DFT results

With GLLB-SC, we obtain for ZnInAlO4 (space group Imma) an average electron effective mass of 0.32 m_e.